First-principles data

Task: estimate the r2SCAN meta-GGA result for Ca4Sr7Ba (space group Cm, monoclinic).
Answer: nearest neighbours (Sr–Ca) 3.82 Å, nearest neighbours (Sr–Sr) 3.95 Å and nearest neighbours (Ba–Sr) 4.06 Å

Task: estimate the r2SCAN meta-GGA result for MnMoSrP2 (space group I-4m2, tetragonal).
Answer: nearest neighbours (Mn–P) 2.40 Å, nearest neighbours (Mo–P) 2.40 Å and nearest neighbours (Sr–P) 3.28 Å

Task: estimate the r2SCAN+rVV10 result for C16H15NO3S (space group P-1, triclinic).
Answer: nearest neighbours (H–O) 0.97 Å, nearest neighbours (C–H) 1.08 Å, nearest neighbours (C–C) 1.36 Å, nearest neighbours (C–N) 1.41 Å and nearest neighbours (O–S) 1.43 Å

Q: What does r2SCAN meta-GGA give for CdBa2Si2O7 (space group P-42_1m, tetragonal)?
A: The nearest neighbours (Si–O) is 1.60 Å, the nearest neighbours (Cd–O) is 2.16 Å and the nearest neighbours (Ba–O) is 2.72 Å.

Task: estimate the r2SCAN+rVV10 result for LuTeBr (space group Pmmn, orthorhombic).
Answer: nearest neighbours (Lu–Br) 2.76 Å and nearest neighbours (Lu–Te) 2.99 Å

Task: estimate the r2SCAN+rVV10 result for C8H4ClF3N4 (space group P212121).
Answer: nearest neighbours (C–H) 1.07 Å, nearest neighbours (C–N) 1.31 Å, nearest neighbours (C–F) 1.34 Å, nearest neighbours (N–N) 1.36 Å, nearest neighbours (C–C) 1.37 Å and nearest neighbours (C–Cl) 1.73 Å

Task: estimate the r2SCAN+U result for Ni5Se6O16H2Cl4 (space group C2/c, monoclinic).
Answer: nearest neighbours (H–O) 0.99 Å, nearest neighbours (Se–O) 1.66 Å, nearest neighbours (Ni–O) 2.03 Å and nearest neighbours (Ni–Cl) 2.34 Å

Task: estimate the r2SCAN meta-GGA result for AuRh4Sr2Sb3 (space group P-4m2, tetragonal).
Answer: nearest neighbours (Rh–Sb) 2.55 Å, nearest neighbours (Rh–Au) 2.65 Å and nearest neighbours (Sr–Rh) 3.42 Å

Q: What does r2SCAN meta-GGA give for AuLaS2 (space group Pbcm, orthorhombic)?
A: The nearest neighbours (Au–S) is 2.36 Å and the nearest neighbours (La–S) is 2.94 Å.

Q: What does r2SCAN meta-GGA give for WLa2O6 (space group P2_12_12_1, orthorhombic)?
A: The nearest neighbours (W–O) is 1.86 Å and the nearest neighbours (La–O) is 2.36 Å.

Q: What does r2SCAN meta-GGA give for Al2Pd3Zr (space group P4/mmm, tetragonal)?
A: The nearest neighbours (Pd–Al) is 2.58 Å and the nearest neighbours (Zr–Pd) is 2.97 Å.

Q: What does r2SCAN+rVV10 give for Bi2TmCs3S6 (space group C2/m, monoclinic)?
A: The nearest neighbours (Tm–S) is 2.73 Å, the nearest neighbours (Bi–S) is 2.84 Å and the nearest neighbours (Cs–S) is 3.43 Å.